DFT results

Task: estimate the r2SCAN result for BaSrZrS4 (I4mm).
Answer: NLO coefficient d_powder 2.42 pm/V, largest nonlinear optical coefficient d with fundamental and second harmonic polarised in the same direction 5.85 pm/V and Miller coefficient 0.015 pm/V

Q: What does r2SCAN give for lithium zinc nitride (F-43m)?
A: The NLO coefficient d_powder is 20.7 pm/V, the largest nonlinear optical coefficient d with fundamental and second harmonic polarised in the same direction is 28.3 pm/V, the index of refraction is 2.537 and the Miller coefficient is 0.129 pm/V.